Calculations on LiNbO3 (C2/c) with DFT-r2SCAN yield an electron effective mass m* of 4.40 m₀.
Calculations on SrAl2Ge2O8 (P-3) with DFT-r2SCAN yield an electron effective mass m* of 0.45 m₀.
With DFT-r2SCAN, we obtain for BiSc2OsO8 (Cmmm) an electron effective mass m* of 0.32 m₀.
With DFT-r2SCAN, we obtain for Ca3Sc2NpN6 (C2/m) an electron effective mass m* of 2.60 m₀.
Calculations on SrCr3O(PO4)3 (P21/m) with r2SCAN+U yield an electron effective mass m* of 3.90 m₀.
With r2SCAN+rVV10, we obtain for Ca5PbSe6 (C2/m) an electron effective mass m* of 0.44 m₀.
Calculations on Ra3Cm2MoO9 (P-3m1) with DFT-r2SCAN yield an electron effective mass m* of 1.40 m₀.
With DFT-r2SCAN, we obtain for Rb5TlF6 (C2/m) an electron effective mass m* of 1.30 m₀.
With DFT-r2SCAN, we obtain for Sr3CaNp2N6 (C2/m) an electron effective mass m* of 0.79 m₀.
With r2SCAN+rVV10, we obtain for La3BiTe3 (R-3) an electron effective mass m* of 0.54 m₀.
With r2SCAN+rVV10, we obtain for C2H5O5P (P212121) an electron effective mass m* of 8.60 m₀.
With r2SCAN+U, we obtain for CrVO4 (Imma) an electron effective mass m* of 1.80 m₀.